Ir(111)/Pca2_1-Hf$_{0.5}$Zr$_{0.5}$O$_{2}$(111)/Ir(111) junction in short circuit, 6 cation planes thick, ordered alloy, fcc Ir strained to fit the film, abrupt single-domain model, polarization counted from cubic fluorite, with 1/2 O added and 1/2 H added for each outermost cation at its top interface, polarized away from the top interface, at the interface that the polarization points away from / r2SCAN+rVV10 (remark: not checked against measurements) / maximum height of the film's O atoms above its outermost cation plane 1.99 Å
a shorted capacitor of wurtzite Al0.67Sc0.33N (0001) between Mo(110) electrodes, 8 cation planes thick, ordered alloy with zigzag chains of the rarer cation, bcc Mo strained to fit the film, abrupt single-domain model, with 1/3 N removed and 1/3 O added for each outermost cation at its top interface, polarized toward the top interface, at the interface that the polarization points toward / r2SCAN+rVV10 (remark: not checked against measurements) / maximum height of the film's O atoms above its outermost cation plane -0.76 Å
ferroelectric Pca2_1 HfO$_{2}$(001) film sandwiched between Ti-terminated TiN(111) electrodes under short-circuit conditions, 8 cation planes thick, rock-salt TiN strained to fit the film, abrupt single-domain model, polarization counted from cubic fluorite, with 1/2 O removed and 1/2 N added for each outermost cation at its top interface, polarized away from the top interface, at the interface that the polarization points away from / r2SCAN+rVV10 (remark: not checked against measurements) / maximum height of the film's O atoms above its outermost cation plane 1.63 Å
Rh(111)/Pca2_1-Hf$_{0.5}$Zr$_{0.5}$O$_{2}$(111)/Rh(111) junction in short circuit, 6 cation planes thick, ordered alloy, fcc Rh strained to fit the film, abrupt single-domain model, polarization counted from cubic fluorite, with 1/2 O removed and 1/2 N added for each outermost cation at its top interface, polarized toward the top interface, at the interface that the polarization points toward / r2SCAN+rVV10 (remark: not checked against measurements) / maximum height of the film's O atoms above its outermost cation plane 0.46 Å